Calculations on wurtzite AlN with Ca on 16.7% of the cation sites and Ti on 16.7% of the cation sites ((0001) film at -1% biaxial strain, one quasi-random Al32Ca8Ti8N48 cell, single domain) with LDA (remark: not checked against measurements) yield an e33 piezoelectric coefficient of 1.53 C/m², an e31 piezoelectric coefficient of -0.69 C/m², an e15 piezoelectric coefficient of -0.39 C/m² and an e31,f piezoelectric coefficient of a substrate-clamped film of -1.45 C/m².
With r²SCAN-D4//ωB97X-D3(BJ), we obtain for the gas-phase dissociative ionization e⁻ + CuCp(OH2) → CuCp⁺ + H2O + 2 e⁻ (remark: not checked against measurements) an Eth (thermochemical, 0 K) of 8.37 eV.
Calculations on a near-interfacial S-vacancy defect in a stack of hexagonal BN on single-layer MoS2 (1.5 Å into the monolayer MoS2 from interface 2, at a site bonded to 3 Mo, Fermi level at the VBM of monolayer MoS2, against orthorhombic S8) with r²SCAN+rVV10 (remark: one site in one model; not converged with the cell's size; a broken-symmetry spin state; not checked against measurements) yield a ΔEf, charge state -1 of 4.41 eV.
With harmonic transition-state theory on r²SCAN+rVV10//rev-vdW-DF2, we obtain for the reaction CCHCHCHCCHCHC* → CHCHCHC* + CCHCHC* on Rh(111) precovered with 3.0 I per nm² (1.01 nm² cell) (remark: the same calculation in rev-vdW-DF2 missed its lab check on clean surfaces' barriers; the slab's lower magnetic state isn't used) a log10(k1/s⁻¹), forward step, T = 200 °C of 0.6, a log10(k1/s⁻¹), forward step, T = 300 °C of 2.9, a log10(k1/s⁻¹), forward step, T = 400 °C of 4.6 and a 300 °C reverse rate constant per site at unit coverages, log10(k/s⁻¹) of -0.9.
With transition-state theory on PBE0-D3(BJ) on r²SCAN+rVV10 geometries, we obtain for one triplet O2 molecule in amorphous HfSiO4 (remark: not checked against measurements; a learned potential made the glass; the search can miss sites where the gas takes an electron or reacts; uncertain by an order of magnitude or more; a real film may be far more permeable; in some cells the energy may include a settling of the glass) a log10 permeability in mol/(m s Pa) at 25 °C (dilute-gas limit, median of 5 cells) of -41.6, a log10 permeability in mol/(m s Pa) at 200 °C (dilute-gas limit, median of 5 cells) of -31.9, a log10 permeability in mol/(m s Pa) at 400 °C (dilute-gas limit, median of 5 cells) of -27.0 and a log10 permeability in mol/(m s Pa) at 900 °C (dilute-gas limit, median of 5 cells) of -21.9.
Calculations on non-defect Al-O bond near the interface of a-InGaZnO4 covered by a-Al2O3 (0.3 Å into the amorphous InGaZnO4 from interface 1, total charge 0, reaction: among the atoms of Al-O + HF, a step that breaks In-O, In-O, In-O, In-O, In-O, O-Al and O-H and forms In-F, In-O, In-O, In-O, In-O, O-Al and O-H) with r²SCAN + harmonic transition-state theory (remark: one path at one site in one model; a more direct path may be much lower; may include a change elsewhere in the stack; only H's modes are counted, with one too many at the saddle; no tunnelling; not checked against measurements) yield a KIE (kH/kD) of the forward reaction at 125 °C of 1.9, a KIE (kH/kD) of the forward reaction at 400 °C of 1.4, a factor by which the reverse reaction is faster with hydrogen than with deuterium at 125 °C of 1.3 and a factor by which the reverse reaction is faster with hydrogen than with deuterium at 400 °C of 1.1.
Calculations on the dissociative attachment process e + IF2 → F⁻ + IF in the gas phase with CCSD(T)//ωB97X-D3(BJ) (remark: not checked against measurements) yield an Eth (thermochemical, 0 K) of -1.31 eV.
With PBE0-D3(BJ)/SMD//B3LYP-D4 with 12 explicit outer waters, we obtain for the reaction [Cu(C4H5O6)(H2O)5]⁺ ⇌ [Cu(C4H4O6)(H2O)3] + 2 H2O + H⁺ in aqueous solution (ligand, in any protonation state: L-tartrate) (remark: the same calculation in ωB97M-V/SMD missed its lab check; the method's mean absolute error on like measurements is 2.2 log units) an ionisation constant pKa at 25 °C of -5.1.
Calculations on the second transition state in the aqueous cleavage of the Si-Si bond of SiH2(OH)-SiH2SiH3 (a cluster model of silicon) by HF (3 further explicit waters, etchant at 1 mol/L, associative path; at this point: Si-Si breaks) with B3LYP-D4/C-PCM yield a distance between the central Si and the leaving Si of 3.479 Å and a magnitude of the imaginary vibrational frequency of 57 cm⁻¹.
Calculations on an isolated pair of neutral Nb and Cd atoms (lowest electronic state found, classical scattering by the repulsive part of the potential, Cd striking Nb at rest, by laboratory energy) with scalar-relativistic r²SCAN (remark: not checked against measurements) yield an elastic stopping cross section at 221 eV of 556 eV Å², an elastic stopping cross section at 663 eV of 1050 eV Å², an elastic stopping cross section at 2210 eV of 2000 eV Å² and an elastic stopping cross section at 6630 eV of 3230 eV Å².
With ωB97M-V//ωB97X-D3(BJ), we obtain for the gas-phase dissociation SnCl2(OMe2) → SnCl(OMe2) + Cl (remark: not checked against measurements) a bond dissociation energy D_0 of 4.13 eV.
With r²SCAN+rVV10, we obtain for one H2 molecule in a-SiCN:H (39 at.% H, Si36N22C28H54) (bottleneck of one cell, centre to nearest atom in the undisturbed glass: 1.96 Å, closest contact: H–H 1.84 Å, transition state) (remark: the glass is a bond-switching model) a Bader charge q_mol of the molecule of -0.01 e, a bond length of the molecule of 0.744 Å, a maximum displacement magnitude among the glass matrix atoms of 0.46 Å and a ΔE_strain of the amorphous host of 0.05 eV.
Calculations on EtOH adsorbed on bare rutile TiO2(110) (undissociated, 0.87 molecules/nm²) with RPBE-D3//r²SCAN+rVV10 (remark: depends on the slab's thickness) yield an adsorption energy, defined as E(adsorbate/surface) − E(surface) − E(free adsorbate) of -1.19 eV.
With PBEsol, we obtain for P42/nmc tetragonal HfO2, Sr on 6.25% of cation sites, compensating O vacancies on 3.12% of O sites (Hf30Sr2O62 SQS supercell, one configuration, matched to the polar phase's (001) plane at 0% biaxial strain, own lowest-energy orientation) (remark: the same calculation in r2SCAN+rVV10 missed its lab check; the tetragonal cell is distorted, and is tetragonal only on average) an orientationally averaged static dielectric constant, clamped cell of 28.4, an out-of-plane static dielectric constant (constant strain, c axis in plane) of 30.1, a minimum principal value of the static relative permittivity tensor at fixed strain of 24.6, an ε2^S (static, ε1^S ≤ ε2^S ≤ ε3^S, principal values) of 29.5 and a largest principal static εr at constant strain of 31.1.
With r²SCAN+rVV10, we obtain for Sb on S's site in free-standing monolayer 2H-WS2 (remark: such values missed their lab check) a (+1/0) thermodynamic transition level above the valence band edge of -0.21 eV, a (+1/0) thermodynamic transition level below the conduction band edge of 2.18 eV, a vacuum-aligned ε(+1/0) of -6.16 eV, a (0/-1) thermodynamic transition level above the valence band edge of 0.75 eV, a (0/-1) thermodynamic transition level below the conduction band edge of 1.22 eV and a vacuum-aligned ε(0/-1) of -5.20 eV.
Calculations on an O atom (bonded to 3 In and 1 Zn; 2.93 Å from the defect) at an O vacancy (charge 0; the missing O was bonded to 1 In, 1 Ga and 1 Zn; nearest metals Ga at 1.6 Å, In at 2.4 Å, Zn at 2.5 Å, Zn at 2.8 Å and In at 3.0 Å) in a-InGaZnO4 obtained at a quenching rate of 270 K ps⁻¹ with r²SCAN (remark: not checked against measurements; a learned potential made the glass; it may ionize in a larger cell; with the core hole its sign may differ) yield an initial-state O 1s core-level binding energy shift relative to the O average in the defect-free film of 0.13 eV and an initial-state O 1s core-level binding energy shift relative to the same atom in the defect-free structure of 0.12 eV.
With DD-r²SCAN, we obtain for Sc on Si's site in β-Si3N4 in P63/m (in its lowest form at each charge) (remark: not checked against measurements) a relaxation volume ΔV_rel of the 0 charge state of 12.2 Å^3.
Calculations on WF6 + SiH2Cl2 → W(SiHCl2)F5 + HF (silylation, gas phase) with PW6B95-D3(BJ)//ωB97X-D3(BJ) (remark: not checked against measurements) yield a 298 K reaction enthalpy of 151.1 kJ/mol.
Calculations on polar orthorhombic (Pca21) ZrO2 with Ti on 9.38% of the cation sites (stress-free, one quasi-random Zr29Ti3O64 cell) with r²SCAN yield an orientationally averaged static dielectric constant, clamped cell of 29.4, a long-axis (a) static dielectric constant, strain-clamped of 22.9, a κ along b (static, fixed strain) of 31.9 and an εc at fixed strain (static, polar axis) of 33.5.
Calculations on the gas-phase reaction AlMe2(NEt2) → AlHMe2 + EtN=CHMe with transition-state theory on CCSD(T)//PBE0-D3(BJ) (remark: not checked against measurements; the saddle lies below the separated products) yield a log10 of the high-pressure-limit rate constant in s⁻¹ at 200 °C of -3.4, a log10 of the high-pressure-limit rate constant in s⁻¹ at 300 °C of -0.5 and a log10 of the high-pressure-limit rate constant in s⁻¹ at 400 °C of 1.6.
Calculations on asymmetric Σ17 GB (1 -5 5)∥(-7 -1 1) in bcc Mo, θ = 61.9°, with C on an interstitial site (site no. 48 of 64 in order of increasing energy from a machine-learning potential, 0.71 solutes per nm²) with PBEsol (remark: not checked against measurements) yield a solute segregation energy with respect to the most stable solute site in bulk Mo (negative for attraction) of -0.52 eV.
With HSE06 on r²SCAN geometries, we obtain for an O atom (bonded to 3 In; 3.82 Å from the defect) at an O vacancy holding one H (charge +1; as H on metal; the missing O was bonded to 2 In and 1 Zn; nearest metals In at 1.8 Å, Zn at 1.9 Å, In at 2.1 Å, In at 3.3 Å and Zn at 3.4 Å) in In-Ga-Zn oxide (amorphous, 3:1:1 metal atomic ratio) (remark: such values missed their lab check; a learned potential made the glass; includes a lasting rearrangement of the glass) a C_Q (e²qQ/h) of ¹⁷O of -4.35 MHz.
With HISS, we obtain for O on As's site with added H near the interface of Al2O3 on As-terminated In0.5Ga0.5As(001) (4.4 Å deep in In0.5Ga0.5As, interface 1, top As-terminated In0.5Ga0.5As(001)/Al2O3 interface) (remark: one site in one model; a metastable level in HSE06; the same calculation in HSE06 missed its lab check) a Fermi level position above the In0.5Ga0.5As VBM where the stable charge state changes between +1 and 0 of 0.41 eV.
With PBEsol, we obtain for randomly placed Al atoms on Ta sites in Ta in Im-3m (N_defects/N_sites = 3.0/100) a typical spacing from one aluminum atom to the closest other aluminum atom of 4.72 Å, a typical separation of Al from its nearest Ta neighbour of 2.84 Å and a typical spacing from one tantalum atom to the closest other tantalum atom of 2.82 Å.
With optB88-vdW//rev-vdW-DF2, we obtain for the loss of one I atom from adsorbed CH3CH2I to the Ni(111) surface, leaving C2H5* and I* (remark: not checked against measurements) a reaction energy with each species adsorbed separately of -1.04 eV.
With transition-state theory on HSE06-D3(BJ)//r²SCAN+rVV10 with a ωB97M-V cluster correction, we obtain for the reaction Ga(CH3)3(g) + H* → Ga(CH3)2* + CH4(g) (exchange with a surface group; the two bonds swap partners) at a surface Si atom on H-terminated Si(110) (A_cell = 1.25 nm²) (remark: not checked against measurements) a log10 of the reaction rate per free site (s⁻¹) from the gas phase at 1 Torr and 400 °C of -8.7, a log10 of the reaction rate per free site (s⁻¹) from the gas phase at 1 Torr and 600 °C of -6.6, a log10 of the reaction rate per free site (s⁻¹) from the gas phase at 1 Torr and 800 °C of -5.3, a log10 of the reaction rate per free site (s⁻¹) from the gas phase at 1 Torr and 1000 °C of -4.3, a log_10 k(400 °C) for barrier crossing by the adsorbed reactant (k in s⁻¹) of 0.1 and a log_10 k(600 °C) for barrier crossing by the adsorbed reactant (k in s⁻¹) of 2.8.
Calculations on N-doped m-Hf0.5Zr0.5O2 (P21/c), 9.38% of anion sites substituted, with 4.69% compensating O vacancies (zero stress, one Hf16Zr16O55N6 special quasirandom structure (SQS)) with PBEsol (remark: not checked against measurements; a more distorted form of the stress-free polar phase is lower) yield an E − E_Pca2_1 of -71.0 meV per formula unit.
With harmonic transition-state theory on optB88-vdW//rev-vdW-DF2, we obtain for the surface reaction SiFI_ads → SiF_ads + I_ads on CoSi(100), Co/Si termination (remark: the same calculation in rev-vdW-DF2 missed its lab check on barriers) a log10(k1/s⁻¹), forward step, T = 200 °C of 10.2, a log10(k1/s⁻¹), forward step, T = 300 °C of 10.6, a log10(k1/s⁻¹), forward step, T = 400 °C of 10.9 and a 300 °C reverse rate constant per site at unit coverages, log10(k/s⁻¹) of 12.4.
Calculations on an F atom (bonded to Si of the surface) of reacted F2 (split into F (on Si) and CH3F (with CH3 from the slab, with no bond to the surface)) on amorphous SiO2 with a surface Si-CH3 density of 4.1 nm⁻² (adsorbate coverage of 0.69 per nm²) with HSE06 ΔSCF on r²SCAN+rVV10 geometries (remark: its lab check passed, but had no case like this; one small patch, and a learned potential made the glass; other products may be lower) yield a F 1s BE (vs. E_vac of the adsorbate-free surface, one-point calibration to experiment) of 691.59 eV.
Calculations on an O vacancy near the interface of amorphous Al2O3 on bixbyite In2O3(001) (1.9 Å into the amorphous Al2O3 from interface 1, total charge +1, reaction: H in the O vacancy → the vacancy + H on a nearby anion) with r²SCAN (remark: one path at one site in one model; not checked against measurements) yield an Ea,fwd of 2.25 eV, a reverse reaction barrier of 0.20 eV and an energy of the final state relative to the initial state of 2.06 eV.
Calculations on the reaction Ti(N(CH3)2)2(NH3)Cl* → Ti(N(CH3)2)2Cl* + NH3* on N/Ti-terminated TiN(100) with harmonic transition-state theory on RPBE//rev-vdW-DF2 (remark: no saddle was found on the path) yield a log10(k1/s⁻¹), forward step, T = 200 °C of 7.2, a log10(k1/s⁻¹), forward step, T = 300 °C of 8.3, a log10(k1/s⁻¹), forward step, T = 400 °C of 9.0 and a 300 °C reverse rate constant per site at unit coverages, log10(k/s⁻¹) of 7.6.
Calculations on a Ga atom (neighbours O at 1.86, 1.87, 1.89, 2.07 and 2.21 Å; nearest metal Ga at 2.72 Å; 3.47 Å from the defect) at interstitial H (charge +1; as a hydroxyl; nearest metals Ga at 2.3 Å, Ga at 2.6 Å, Ga at 2.6 Å, Ga at 2.7 Å and Ga at 2.9 Å) in amorphous In-Ga-O with In:Ga = 1:5 with LAK on r²SCAN geometries (remark: such values missed their lab check; a learned potential made the glass) yield a nuclear quadrupole coupling constant C_Q of ⁷¹Ga of 25.1 MHz and an asymmetry parameter η of the electric field gradient tensor of 0.74.